Relaxed structures from a DFT study of the ligand transfer F* + GaCl3 → Cl* + GaFCl2, which hands Cl to a top Ga atom (originally bonded to 3 F and 2 O) on fluorinated β-Ga2O3(010), with 11.6 F per nm²

They can include metastable forms and reference structures, such as a clean host or a free molecule. Learned potentials proposed many of the starting structures, and made any amorphous part.

A slab (Cl3F32Ga49O56), relaxed in r2SCAN+rVV10 with the first 48 atoms held:
140
Lattice="11.595 0 0 -2.9132 11.8541 0 0 0 27.5" pbc="T T F"
F 0.421 1.846 6.002
F 6.207 1.847 6.006
F 2.45 10.017 6.001
F 8.243 10.016 6
F 1.438 5.93 6.186
F 7.235 5.929 6.186
F 4.337 5.929 6.371
F 10.134 5.93 6.371
Ga 0.072 5.023 7.224
Ga 5.868 5.022 7.224
Ga 2.802 6.839 7.224
Ga 8.6 6.838 7.224
F 1.545 0.019 7.572
F 7.342 0.02 7.572
Ga 1.18 1.976 7.566
Ga 6.975 1.976 7.567
O 1.456 3.825 7.609
F 4.438 3.794 7.647
O 7.253 3.825 7.608
F 10.237 3.793 7.646
O 1.418 8.035 7.608
O 7.216 8.034 7.609
F -1.565 8.067 7.646
F 4.232 8.066 7.645
Ga 1.692 9.885 7.566
Ga 7.489 9.884 7.566
F 1.327 11.842 7.574
F 7.126 11.844 7.573
O 0.003 5.939 8.832
O 2.871 5.923 8.832
O 5.801 5.938 8.832
O 8.669 5.922 8.832
O 2.711 2.022 8.922
O 8.508 2.022 8.923
Ga 2.882 4.02 8.894
Ga 8.68 4.019 8.893
Ga -0.009 7.841 8.893
Ga 5.79 7.84 8.894
O 0.161 9.838 8.921
O 5.959 9.839 8.92
Ga 4.268 1.071 9.055
Ga 10.066 1.071 9.054
O 0.104 1.823 9.086
O 5.9 1.823 9.087
O 2.77 10.037 9.085
O 8.567 10.038 9.085
Ga -1.396 10.79 9.053
Ga 4.402 10.79 9.053
Ga 5.764 4.837 10.312
Ga -0.042 4.853 10.326
Ga 2.902 7.021 10.311
Ga 8.711 7.009 10.322
O 4.154 3.966 10.375
O 9.954 3.963 10.375
O -1.283 7.896 10.373
O 4.51 7.897 10.365
O 7.331 3.833 10.472
O 1.535 3.854 10.467
O 1.34 8.029 10.473
O 7.133 8.011 10.463
O 4.258 0.072 10.598
O 10.063 0.056 10.582
Ga 7.142 1.836 10.568
Ga 1.342 1.862 10.558
Ga 1.54 10.018 10.573
Ga 7.328 10.004 10.557
O -1.395 11.807 10.582
O 4.411 11.776 10.613
Ga 2.97 4.087 11.884
Ga 8.777 4.054 11.895
O 0.066 5.889 11.857
O 5.858 5.86 11.854
O 2.808 6.003 11.851
O 8.613 5.973 11.85
Ga -0.109 7.807 11.895
Ga 5.693 7.775 11.859
O 2.783 2.094 11.994
O 8.586 2.064 11.994
O 0.082 9.794 11.985
O 5.879 9.77 12.003
Ga 10.16 1.074 12.123
O 5.986 1.908 12.089
O 0.159 1.974 12.068
O 2.693 9.936 12.109
O 8.506 9.896 12.066
Ga -1.49 10.79 12.124
Ga 4.353 1.083 12.154
Ga 4.312 10.793 12.199
O 4.204 4.135 13.36
O 10.022 4.128 13.37
Ga 5.863 4.81 13.364
Ga 0.047 4.902 13.402
Ga 2.8 7.027 13.371
Ga 8.655 6.965 13.391
O -1.33 7.744 13.37
O 4.449 7.75 13.353
O 1.601 3.946 13.513
O 7.425 3.894 13.512
O 7.088 7.912 13.473
O 1.257 7.978 13.527
Ga 7.237 9.94 13.542
O 1.428 0.024 13.611
Ga 1.418 1.932 13.55
Ga 7.229 1.862 13.603
Ga 1.416 9.985 13.59
O 7.197 11.839 13.61
O 4.28 0.035 13.674
O 4.357 11.801 13.761
F 5.645 2.199 14.698
F -0.123 2.159 14.793
F 5.918 5.927 14.85
Ga 5.622 7.838 14.774
F 8.758 9.702 14.786
F 2.963 9.762 14.834
O 8.664 2.107 14.858
O 2.795 2.172 14.87
Ga 8.944 3.948 14.883
Ga 3.114 4.004 14.87
F 8.559 5.9 14.879
F 0.1 5.968 14.899
F 2.788 5.958 14.863
Ga -0.261 7.925 14.915
O 5.876 9.651 14.894
O -0.02 9.771 14.85
Ga 10.062 0.918 15.214
Ga -1.443 10.941 15.214
Ga 4.129 0.981 15.278
Ga 4.497 10.841 15.405
F 8.624 11.851 16.062
F 2.656 0.05 16.279
F -1.277 7.785 16.336
F 5.902 11.844 16.287
F 9.706 4.099 16.446
F 3.875 4.177 16.436
F 4.748 7.462 16.38
Cl 5.625 0.272 16.736
F 4.325 9.918 17.115
Cl 1.642 7.963 17.226
Ga 3.688 8.284 17.703
Cl 4.494 7.869 19.586

A slab (Cl3F32Ga49O56), relaxed in r2SCAN+rVV10 with the first 48 atoms held:
140
Lattice="11.595 0 0 -2.9132 11.8541 0 0 0 27.5" pbc="T T F"
F 0.421 1.846 6.002
F 6.207 1.847 6.006
F 2.45 10.017 6.001
F 8.243 10.016 6
F 1.438 5.93 6.186
F 7.235 5.929 6.186
F 4.337 5.929 6.371
F 10.134 5.93 6.371
Ga 0.072 5.023 7.224
Ga 5.868 5.022 7.224
Ga 2.802 6.839 7.224
Ga 8.6 6.838 7.224
F 1.545 0.019 7.572
F 7.342 0.02 7.572
Ga 1.18 1.976 7.566
Ga 6.975 1.976 7.567
O 1.456 3.825 7.609
F 4.438 3.794 7.647
O 7.253 3.825 7.608
F 10.237 3.793 7.646
O 1.418 8.035 7.608
O 7.216 8.034 7.609
F -1.565 8.067 7.646
F 4.232 8.066 7.645
Ga 1.692 9.885 7.566
Ga 7.489 9.884 7.566
F 1.327 11.842 7.574
F 7.126 11.844 7.573
O 0.003 5.939 8.832
O 2.871 5.923 8.832
O 5.801 5.938 8.832
O 8.669 5.922 8.832
O 2.711 2.022 8.922
O 8.508 2.022 8.923
Ga 2.882 4.02 8.894
Ga 8.68 4.019 8.893
Ga -0.009 7.841 8.893
Ga 5.79 7.84 8.894
O 0.161 9.838 8.921
O 5.959 9.839 8.92
Ga 4.268 1.071 9.055
Ga 10.066 1.071 9.054
O 0.104 1.823 9.086
O 5.9 1.823 9.087
O 2.77 10.037 9.085
O 8.567 10.038 9.085
Ga -1.396 10.79 9.053
Ga 4.402 10.79 9.053
Ga -0.032 4.848 10.32
Ga 5.758 4.847 10.32
Ga 2.907 7.014 10.319
Ga 8.704 7.013 10.318
O 4.156 3.964 10.373
O 9.956 3.972 10.374
O -1.286 7.896 10.369
O 4.513 7.892 10.372
O 1.535 3.84 10.471
O 7.334 3.85 10.467
O 1.334 8.018 10.471
O 7.134 8.015 10.466
O 4.264 0.063 10.592
O 10.06 0.06 10.585
Ga 1.346 1.841 10.565
Ga 7.138 1.858 10.56
Ga 1.53 10.009 10.565
Ga 7.338 10.005 10.561
O -1.395 11.781 10.612
O 4.406 11.802 10.584
Ga 2.979 4.064 11.89
Ga 8.777 4.086 11.886
O 0.07 5.876 11.859
O 5.863 5.872 11.858
O 2.808 5.983 11.852
O 8.611 6 11.862
Ga -0.117 7.793 11.879
Ga 5.692 7.784 11.886
O 2.788 2.07 11.982
O 8.593 2.09 11.977
O 0.083 9.784 12.005
O 5.879 9.777 11.975
Ga 4.363 1.078 12.14
Ga 10.159 1.081 12.124
O 0.185 1.933 12.092
O 5.968 1.959 12.082
O 2.696 9.912 12.084
O 8.502 9.898 12.084
Ga 4.306 10.78 12.125
Ga -1.492 10.789 12.192
O 4.221 4.124 13.362
O 10.017 4.124 13.363
Ga 0.059 4.854 13.383
Ga 5.858 4.862 13.39
Ga 2.828 6.989 13.382
Ga 8.621 7.02 13.394
O -1.321 7.724 13.378
O 4.447 7.754 13.358
Ga 7.263 1.91 13.545
O 1.611 3.913 13.52
O 7.41 3.903 13.509
O 7.047 7.943 13.518
O 1.28 7.952 13.514
Ga 7.207 9.956 13.547
O 7.278 0.015 13.608
O 10.11 0.005 13.614
Ga 1.446 1.873 13.582
Ga 1.422 9.968 13.578
O 4.349 0.012 13.655
O -1.464 11.82 13.736
O 2.892 2.113 14.796
F -0.113 2.173 14.797
F 5.718 2.185 14.826
F 8.494 5.89 14.837
F 2.968 9.734 14.802
O 5.795 9.742 14.839
F 8.7 9.707 14.792
O 8.665 2.125 14.856
Ga 3.128 3.959 14.868
Ga 8.932 3.965 14.872
F 0.078 5.935 14.896
F 2.769 5.926 14.875
F 5.853 5.936 14.879
Ga -0.165 7.872 14.856
Ga 5.522 7.898 14.875
O -0.038 9.731 14.862
Ga 10.051 0.928 15.222
Ga 4.331 0.974 15.245
Ga 4.448 10.955 15.225
Ga -1.47 10.865 15.391
F 5.987 0.034 16.088
F 11.495 0.056 16.105
F -1.613 7.556 16.117
F 8.737 0 16.265
F 9.685 4.178 16.439
F 3.836 4.095 16.459
F 4.778 7.765 16.452
Cl 3.095 0.128 16.889
Cl 1.044 7.944 17.122
F -1.662 9.925 17.152
Ga -1.034 8.297 17.717
Cl -1.835 7.718 19.543
